## Rh growth on Rh(111) by thermal ALD, half-cycle A: Rh(CH2CHCH2)3, half-cycle B: NH3, doses: 10 Pa for 2 s then 100 Pa for 10 s, with 5 s purges
a mean-field microkinetic model on r2SCAN+rVV10//rev-vdW-DF2 (worse than guessing on published processes) results
remark: this model missed its lab check; the model has no sink for the precursor's carbon, so any that stays limits growth; no sign that the precursor is stable; the slab's lower magnetic state isn't used
upper edge of the ALD window within the scanned range of 50 to 400 °C: 400 °C

## vacant O site in amorphous In–Ga–Zn oxide (In:Ga:Zn = 2:3:1), EF at CBM, ½O2 as reference state, 174-atom structure no. 5
HISS results
remark: a learned potential made the glass; not checked against measurements
ΔEf(min) + ΔEm(long-range) for charge state +2: 4.75 eV

## non-crystalline In–Ga–Zn oxide with [In]:[Ga]:[Zn] = 1:3:6, O atom (bonded to 1 Ga and 3 Zn; 2.01 Å from the defect) at an O vacancy (charge +2; the missing O was bonded to 1 Ga and 2 Zn; nearest metals Zn at 1.9 Å, Ga at 2.4 Å, Zn at 2.5 Å, Ga at 2.8 Å and Zn at 3.6 Å)
HSE06 on r2SCAN geometries results
remark: such values missed their lab check; a learned potential made the glass
¹⁷O NMR quadrupolar coupling parameter C_Q: 4.85 MHz

## Ru(0001) surface covered by disordered RuO2 with 3.8 OH/nm² (Ru native-oxide model), reaction [C4H9S]* + Ru(tmm)(CO)3 → [C4H9S]Ru(tmm)(CO)2* + CO (Ru(tmm)(CO)3 = tricarbonyl(trimethylenemethane)ruthenium) at a full inhibitor layer of butanethiol (bound by BuSH + OH* → C4H9S* + H2O; 3.8 per nm²), cell footprint 1.57 nm², gas pressure set to 10 Pa
transition-state theory on optB88-vdW//r2SCAN+rVV10 results
remark: not checked against measurements; its electronic state is in doubt; one patch of a glass that a learned potential made; with estimated vibrations
Arrhenius Ea of the reaction from the adsorbed state at 250 °C: 1.78 eV
log k (base 10, k in s⁻¹) for the surface reaction from the adsorbed state at 250 °C: -4.7
common logarithm of the rate coefficient for the reverse process (per second) at 250 °C: 11.8
log10 of the reactive sticking probability at 250 °C: -15.7

## Pt2Al3 (space group P-3m1), single-crystalline, (10-11) top surface, I ∥ [-12-10], specularity parameter p = 0 at all surfaces
r2SCAN + a Boltzmann size-effect model results
remark: not checked against measurements; its bulk resistivity comes from a calculation that missed its lab check
square-wire resistivity at 295 K and 5 nm linewidth: 28.5 uOhm cm
square-wire resistivity at 295 K and 10 nm linewidth: 17.2 uOhm cm
square-wire resistivity at 295 K and 20 nm linewidth: 11.2 uOhm cm

## amorphous Al3O3N, reaction Al-N + H2O → Al-OH + H-N of one molecule with one Al-N bond, at one 1.82 Å bond picked as typical, with the attacked Al bonded to 2 O and 2 N, and the leaving N to 4 Al at angles of 106°, 115° and 127° to the bond
rev-vdW-DF2 on r2SCAN+rVV10 geometries results
remark: barely checked against measurements; a learned potential made the glass; other bonds change too; probably about 0.2 eV too low, to judge by coupled cluster on molecules; the search is unsure in glasses with a metal; the attacked bond doesn't fully break
transition-state energy relative to the gas-phase molecule and pristine glass: 1.96 eV

## the gas-phase dissociative electron attachment e⁻ + MoHCl2 → MoCl2⁻ + H
B2GP-PLYP-D3(BJ)//ωB97X-D3(BJ) results
remark: not checked against measurements
Eth (thermochemical, 0 K): 0.05 eV

## monoclinic ZrO2 (space group P21/c), Cu on Zr's site, charge 0, spin 1/2, about C1 symmetry, nucleus: Cu with 4 O at 1.81 to 1.89 Å, part of the defect, 3.07 Å from the atom with the most spin
HSE06 results
spin density integrated over the atom's Voronoi cell: -0.002 electrons
d-projected spin magnetization within the atom's PAW sphere: -0.001 electrons

## Ni3Sn (space group P63/mmc)
RPBE + Boltzmann transport results
remark: the same calculation in r2SCAN missed its lab check
ρph along the a axis at 373 K: 25.1 uOhm cm
c-axis phonon-limited resistivity at 373 K: 9.61 uOhm cm
ρph,avg at 373 K (average over directions): 16.3 uOhm cm

## phosphorus–lead neutral-atom pair in isolation, lowest unrestricted SCF solution located
scalar-relativistic CCSD(T) results
remark: unlike r2SCAN's
excess of α over β electrons at an interatomic distance of 0.5 Å: 1

## CoCp2 adsorbed on bare α-Al2O3(0001), molecular adsorption, coverage 0.73 nm⁻²
r2SCAN+rVV10 results
remark: partly dissociated, with a bond stretched by over 18%; a dense layer's value rather than a lone molecule's
Bader charge on the adsorbate (net, positive for electron loss): -0.15 e
adsorption-induced vacuum level shift: 0.18 eV
absolute Hirshfeld spin moment of the adsorbate: 0.94 Bohr magnetons

## glassy InGaZnO4, O atom (neighbours Zn at 1.86 Å (which has 3 O), In at 2.04 Å (5 O), In at 2.10 Å (5 O); 3.3 Å from the defect) at an O vacancy (charge +2; the missing O was bonded to 2 In and 1 Ga; nearest metals In at 2.3 Å, Ga at 2.9 Å, In at 3.0 Å, Ga at 3.7 Å and Ga at 3.8 Å), broadening = 1 eV, energy calibrated to expt. ZnO peak
r2SCAN with half a core hole results
remark: such values missed their lab check; a learned potential made the glass
O K-edge onset energy (σ = 0.25 Mb): 531.07 eV
O K-edge XAS intensity-weighted average energy (IWAE, 528–548 eV): 538.42 eV
oxygen K-edge absorption peak energy (1st of 4 peaks): 532.5 eV
O K-edge photoabsorption peak location (no. 2 of 4): 535.3 eV
oxygen K-edge NEXAFS peak position (3rd peak out of 4): 539.0 eV
O K-edge XAS peak position (4th of 4 peaks): 543.8 eV

## gas-phase dissociative ionization e⁻ + W(O)Me → WO + CH3⁺ + 2 e⁻
PBE0-D3(BJ)//ωB97X-D3(BJ) results
remark: not checked against measurements; a ground state's spin is unsure
Eth (thermochemical, 0 K): 12.91 eV

## rock-salt MgO, magnesium divacancy (V_Mg–V_Mg), lowest formation energy configuration for each q
r2SCAN results
remark: the supercell may bias an open shell's anisotropy; not checked against measurements
minimum principal component of the elastic dipole tensor, charge state -2, Fermi level at the valence band maximum (positive for expansion): 2.1 eV
median eigenvalue of Pij for q = -2 and EF = Ev (positive = lattice expansion): 5.8 eV
highest elastic dipole principal value for the defect with charge -2, Fermi level at the top of the valence band (expansion positive): 10.5 eV

## aqueous silicon–hydrogen bond oxidation in the SiH(SiH3)2–H cluster model of Si with HO2⁻ as the oxidant, 1 further explicit water, etchant at 1 mol/L, multistep oxidation
ωB97M-V/C-PCM//B3LYP-D4 results
remark: this method missed its lab check; with so few waters the separated reactants lie too high, so the etchant seems too reactive
free energy of the pre-reaction complex with respect to the isolated reactants at 25 °C: 16.1 kJ/mol
free energy of the adduct intermediate relative to the isolated reactants at 25 °C: -6.2 kJ/mol
G(product complex) − G(separated reactants) at 25 °C: -423.6 kJ/mol

## the reaction CNH2* → CNH* + H* on Si-terminated hexagonal MoSi2(10-11)
rev-vdW-DF2 results
remark: this method missed its lab check; the barrier may be too low, as DFT didn't follow the whole path
forward barrier Ea,fwd, referenced to the adsorbed reactant: 1.12 eV